{"compound": "sodium scandium niobium oxide NaScNb2O6", "space_group": "P4/mmm", "method": "DFT-PBE", "volume [Å³/atom]": 13}